DFT results

Nd-Ni-Sn compound Nd2NiSn (space group No. 63) by GGA-PBEsol → incompressibility 65 GPa
beryllium titanium nitride (BeTiN2) (space group No. 33) by r²SCAN → incompressibility 174 GPa
silver oxide (AgO2) (space group No. 205) by r²SCAN → incompressibility 181 GPa
scandium tungsten carbide (Sc4W4C7) (space group No. 160) by r²SCAN → incompressibility 211 GPa
yttrium nickel antimonide (Y2NiSb2) (space group No. 115) by r²SCAN → incompressibility 79 GPa
V-Co-Pt compound VCoPt2 (space group No. 139) by r²SCAN → incompressibility 229 GPa
InSb3Se6 (space group P21/m) by r²SCAN+rVV10 → incompressibility 27 GPa
Ir-Ti-Al compound Ir2TiAl (space group No. 123) by r²SCAN → incompressibility 248 GPa
rhenium platinum boride (Re3Pt9B4) (space group No. 189) by r²SCAN → incompressibility 265 GPa
CaBi4Si3O13 (space group No. 173) by r²SCAN → incompressibility 83 GPa
cadmium aluminum boride (CdAl2B3) (space group No. 164) by r²SCAN → incompressibility 97 GPa
Li17MnTiTa17O36 (space group No. 8) by r²SCAN → incompressibility 178 GPa